Computed values

At the HSE06 level, the Pt(Rh) defect (site 2 of 3) in La2Rh4AgAs3 in C222 (1 in 12) shows a D(E) averaged from about 0.4 eV below to about 0.4 eV above E_F of 0.373 states/eV per atom.
At the vdW-DF level, the Li(Pb)⁰ defect in beta-LiPb (32-atom cell) shows a D(E) averaged from about 0.4 eV below to about 0.4 eV above E_F of 0.394 states/eV per atom.
According to r2SCAN+SOC, the Hf(Ca) defect in CaAgGe2 in Pnma (1 in 8) has a D(E) averaged from about 0.4 eV below to about 0.4 eV above E_F of 0.233 states/eV per atom.
At the HSE06 level, the H(i)⁰ defect in CaNbSi2O7 in C2 (33-atom cell) shows a D(E) averaged from about 0.4 eV below to about 0.4 eV above E_F of 0.260 states/eV per atom.